Calculated properties

compound  system  theory  remark  C-13 A_iso for the atom with the most unpaired spin in the -1 charge state [MHz]
interstitial carbon close to the interface of SiO2 with the (11-20) face of 4H-SiC  within the a-SiO2 film, 0.9 Å away from interface no. 1, (1 C, 2 Si)-coordinated at net charge +2, (1 C, 2 Si)-coordinated at net charge -2  HSE06  one site in one model; the defect moves or rebonds away from this site; this method missed its lab check  84.3